First-principles data

| crystal | symmetry | functional | result |
|---|---|---|---|
| PtCu$_{4}$Au | #71 | r2SCAN | unscreened free-electron (Drude) plasma energy 6.13 eV; minimum unscreened ħω_p over polarizations 5.81 eV; lowest plasmon frequency 13.37 eV; plasmonic FOM (−Re ε/Im ε) at 633 nm 0.41; solar-weighted absorptance of an optically thick sample 34 %; luminous transmittance of a 10 nm thick film 22 % |
| Lu(IO$_{3}$)$_{3}$ | #14 | r2SCAN | nearest-neighbour bond length d(I–O) 1.80 Å; nearest-neighbour bond length d(Lu–O) 2.21 Å |
| Tl$_{2}$BiInCl$_{6}$ | #146 | r2SCAN+rVV10 | m$_{e}$* (DOS) 2.7 m₀; effective density of states at the conduction band edge at 300 K 1.1e+20 cm^-3; energy separation to the next conduction band 0.38 eV; effective hole mass 0.94 m₀; DOS effective mass m*$_{DOS}$ (holes) 0.89 m₀; effective DOS N$_{v}$ (T = 300 K) 2.1e+19 cm^-3 |
| Ca2Ti6O11N2 | Cm | r2SCAN+SOC | valence-band spin splitting Δ$_{v}$ 0.00 meV; spin splitting of the conduction band 0.00 meV |
| Cd$_{2}$Sn$_{2}$SbAs$_{3}$ | #5 | GW (G0W0 from HSE06) | calculated energy gap 0.18 eV |
| WCoPt | #44 | r2SCAN | log-log slope of magnetic moment versus volume 2.89; bulk modulus B 274 GPa |
| Br6CsPu | R-3m | r2SCAN+U | volume 38.9 Å³ per atom |
| CsKCuBr$_{4}$ | #11 | r2SCAN+rVV10 | b-axis electron effective mass 1.6 m₀; electron effective mass along a direction 19° from the reciprocal axis c* 4.2 m₀; electron effective mass along a direction 19° from [100] 5.3 m₀ |
| Na3AgHf2Se6 | C2/m | r2SCAN | silver electric field gradient (V$_{zz}$) 2.20 ×10²¹ V/m²; quadrupole asymmetry parameter for silver 0.21; hafnium electric field gradient (V$_{zz}$) -2.71 ×10²¹ V/m²; quadrupole asymmetry parameter for hafnium 0.30; modulus of the hafnium nuclear quadrupole coupling e²Qq/h 221 MHz; highest Hf NQR frequency 46.9 MHz |
| Hf$_{4}$SiC$_{2}$Sb | #187 | r2SCAN | elastic modulus c$_{11}$ 231 GPa; elastic modulus c$_{12}$ 113 GPa; elastic modulus c$_{13}$ 122 GPa; elastic modulus c$_{33}$ 281 GPa; elastic modulus c$_{44}$ 122 GPa |
| ZrTaCr | Imma | r2SCAN | calculated energy gap 0.00 eV |
| BaMg$_{5}$Al$_{2}$ | #71 | r2SCAN | absorption cross section per unit volume of a small sphere in water from 400 to 700 nm 12 μm²/μm³; absorption cross section per unit volume of a small sphere in water from 700 to 1350 nm 4.5 μm²/μm³ |